Calculated properties

crystal & symmetry & method & mean atomic volume [Å3/atom] \\
\hline
ordered W$_{0.5}$Mo$_{0.5}$N & P6$_3$/mmc & DFT (PBE) & 10.1 \\